HSE03 predicts that a sheet of SnPtS4 has an IP of 6.6 eV.
DFT-r2SCAN predicts that a (010)-oriented ScInN₂ surface (Pmmn) (4.6 Å slab) has an IP of 4.2 eV.
HSE06@PBE predicts that a (110)-oriented beta-YDS surface (5.4 Å slab) has an IP of 7.5 eV.
DFT-PBEsol gives a (112̄0)-oriented wurtzite aluminium antimonide surface (10.9 Å slab) an IP of 5.0 eV. In experiments on AlSb (phase not stated), the ionisation energy is 5.22 eV (photothreshold).
DFT-HSE06 gives a sheet of CrBr3 (R-3) (2 layers) an IP of 7.4 eV.
DFT-PBEsol gives a (100)-oriented GeSiO₄ surface (Pmn2₁) (8.3 Å slab) an IP of 6.8 eV.
DFT (LDA) gives a 2D sheet of BiSbTe₃ (C2/m) (2-layer) an IP of 5.1 eV.
DFT (LDA) predicts that a 2D sheet of WMoO₆ (Pmn2₁) (2-layer) has an IP of 9.1 eV.
PBEsol+D3 predicts that a 2D sheet of germanium(II) sulfide has an IP of 5.1 eV.
DFT-PBEsol gives a (110)-oriented zinc-blende mercuric selenide surface (F4̄3m) (6.6 Å slab) an IP of 5.4 eV. In experiments on HgSe (F-43m), the ionisation energy is 5.8 eV (photoelectric threshold).
revPBE predicts that a (100)-oriented TiWO₅ surface (Pmn2₁) (9.5 Å slab) has an IP of 6.3 eV.
DFT-PBEsol gives a film with its surfaces parallel to the (010) planes of cadmium orthostannate (thickness ~10 Å, Zn replacing the outermost Cd atoms) an IP of 6.8 eV.